Calculated properties

With HSE06, we obtain for Bi12MnGa11O48 (Cmmm) an energy of formation of -1.17 eV/atom.

Calculations on Sc2AsP(10-14) surface (R-3m) (slab: large) with BEEF-vdW, on RPBE's structures yield an adsorption energy of O by BEEF-vdW of -0.09 eV.

With r²SCAN, we obtain for LaZnAsO (P63mc) an energy of formation of -2.02 eV/atom.

Calculations on Sc2ZrW2ReOs2 (R-3m) with r²SCAN yield a density of 13.06 g/cm³, a cohesive energy of 6.97 eV/atom and a states at Fermi level of 0.57 per eV per atom.

Calculations on AcTh2Ru3 (Pmmn) with r²SCAN yield a net moment of 0.00 μB/atom.

Calculations on the (010) surface of BaSrBiInSeS4 (Cmc21) with r²SCAN+rVV10 yield a surface energy of 0.56 J/m2.

Calculations on Sc2FeRu2Al(021) surface (Cmcm) with r²SCAN yield a work function of 3.31 eV.

With HSEsol, we obtain for Au5In6Se12I (Fmm2) a net moment of 0.00 μB/atom.

With r²SCAN, we obtain for spinel CuRh2S4 (Fd-3m) an energy of the cheapest swap of two unlike atoms of 1.65 eV.

Calculations on PbMgTeO6 (P-31c) with HSE06 yield a computed least direct gap of 1.82 eV.

With r²SCAN+U+rVV10, we obtain for NaNi3O6 (C2/m) a density of 4.36 g/cm³ and an energy above competing phases of 31 meV/atom.

Calculations on the (10-12) surface of LaGd (P63/mmc) with r²SCAN yield a work function of 3.20 eV.

Calculations on PbHgS2 (R-3m) with r²SCAN+rVV10 yield a density of 8.42 g/cm³, an energy above competing phases of 85 meV/atom and a cohesive energy of 2.87 eV/atom.

With r²SCAN, we obtain for CuScHf2N4 (P63/mmc) a density of 8.67 g/cm³, an energy above competing phases of 25 meV/atom and a cohesive energy of 6.59 eV/atom.

Calculations on RuIr2Zn9 (R-3m) with r²SCAN yield a shear modulus of 59 GPa and a Young's modulus of 158 GPa.

With r²SCAN, we obtain for scandium orthoaluminate perovskite an electronic permittivity by r2SCAN of 4.11.